HSE06 run on HgGeSe (P21/m), (010) surface, 9.9 Å film finished: electron affinity (EA) = 4.07 eV